[r²SCAN] Pd-Cu compound Pd7Cu3 [C2/m, No. 12]: Pd 4d partial density of states at the Fermi level per eV per Pd atom = 1.17, Cu 3d partial density of states at the Fermi level per eV per Cu atom = 0.25